Ti8CN7 (100) surface [Fm-3m, cubic] by r²SCAN → molecular H2 adsorption energy (DFT, r2SCAN) -0.10 eV
Sc4SeS4 [C2/m], (31-2) surface by r²SCAN → molecular H2 adsorption energy (DFT, r2SCAN) -0.19 eV
La3O3Se [C2/m], (100) surface by r²SCAN → molecular H2 adsorption energy (DFT, r2SCAN) -0.11 eV
Gd3GaO (100) surface [Pm-3m, cubic] by r²SCAN → molecular H2 adsorption energy (DFT, r2SCAN) -0.27 eV
ferroelectric strontium bismuth niobate (100) surface by r²SCAN → molecular H2 adsorption energy (DFT, r2SCAN) -0.08 eV
Zn4BeS5 (100) surface [I-4m2, tetragonal] by r²SCAN → molecular H2 adsorption energy (DFT, r2SCAN) -0.07 eV
perovskite CdVO3 [Pnma], (120) surface by r²SCAN → molecular H2 adsorption energy (DFT, r2SCAN) -0.12 eV
NaBiO2 (010) surface [C2/c, monoclinic] by r²SCAN → molecular H2 adsorption energy (DFT, r2SCAN) -0.06 eV
ZrVN (001) surface [P4/nmm, tetragonal] by r²SCAN → molecular H2 adsorption energy (DFT, r2SCAN) -0.13 eV
Dy3Se4 [I-43d], (211) surface by r²SCAN → molecular H2 adsorption energy (DFT, r2SCAN) -0.28 eV
stibnite-type bismuth(III) sulfide (010) surface by r²SCAN → molecular H2 adsorption energy (DFT, r2SCAN) -0.06 eV
TaNb2W2 (010) surface [Cmcm, orthorhombic] by r²SCAN → molecular H2 adsorption energy (DFT, r2SCAN) -0.23 eV
Cu2V6O15 (010) surface [P-1, triclinic] by r²SCAN → molecular H2 adsorption energy (DFT, r2SCAN) -0.20 eV
Ca3Cr2O7 [Cmc21], (100) surface by r²SCAN → molecular H2 adsorption energy (DFT, r2SCAN) -0.09 eV
Ruddlesden-Popper Sr2TiO4 [I4/mmm], (001) surface by r²SCAN → molecular H2 adsorption energy (DFT, r2SCAN) -0.09 eV
Ho2In (11-20) surface [P6_3/mmc, hexagonal] by r²SCAN → molecular H2 adsorption energy (DFT, r2SCAN) -0.21 eV